Simulation summary

Formula; Case; Functional; Remark; Zero-point energy [eV]
gaseous GaH2(hmds)⁺; doublet, cation of: (bis(trimethylsilyl)amido)dihydridogallium; ωB97X-D3(BJ); -; 6.621
gaseous Zr(OMe)4(NCMe)⁻; doublet, rearranged, anion of: (acetonitrile)tetramethoxozirconium; ωB97X-D3(BJ); -; 5.716
gaseous CoFCl(tmeda); name: chlorofluoro(tetramethylethylenediamine)cobalt; ωB97X-D3(BJ); -; 6.300
gaseous CoCp(C2Me2)⁻; doublet, anion of: (2-butyne)(cyclopentadienyl)cobalt; ωB97X-D3(BJ); -; 4.584
gaseous NbCl4(OSiMe3)⁺; doublet, cation of: tetrachloro(trimethylsiloxo)niobium; ωB97X-D3(BJ); -; 3.312
gaseous AlCl2(iPr-amd)⁻; doublet, anion of: dichloro(N,N'-diisopropylacetamidinato)aluminium; ωB97X-D3(BJ); the ion is at best metastable; 6.696
gaseous Hf(NMe2)3(O2CH)⁺; doublet, cation of: tris(dimethylamido)(formato)hafnium; ωB97X-D3(BJ); -; 7.330
gaseous Pt(OH)(acac); name: (acetylacetonato)(hydroxo)platinum; ωB97X-D3(BJ); -; 3.479
gaseous TiCl4(thf)⁺; doublet, cation of: tetrachloro(tetrahydrofuran)titanium; ωB97X-D3(BJ); -; 3.429
gaseous VEt3(OH); name: triethyl(hydroxo)vanadium; ωB97X-D3(BJ); -; 5.584